r2SCAN with a full core hole predicts that an O atom (of a hydroxyl; neighbours Ga at 2.09 Å (which has 5 O), In at 2.11 Å (5 O), Zn at 2.23 Å (5 O); H at 0.991 Å; 0.99 Å from the defect) at interstitial H (charge +1; as a hydroxyl; nearest metals In at 2.5 Å, Ga at 2.6 Å, Ga at 2.7 Å, Zn at 2.7 Å and In at 3.0 Å) in am-InGaZnO4 (remark: such values missed their lab check; a learned potential made the glass) has a ΔE_onset (O K-edge XAS, relative to the same atom without the defect) of 1.90 eV and an O K-edge XAS spectral centroid relative to that of the same atom in the absence of the defect of 0.81 eV.